First-principles data

1. tetragonal BiOI [P4/nmm]: DD-r2SCANH with spin-orbit coupling computed bandgap 2.21 eV [measured: band gap 1.8 eV (PbFCl type, approximate)]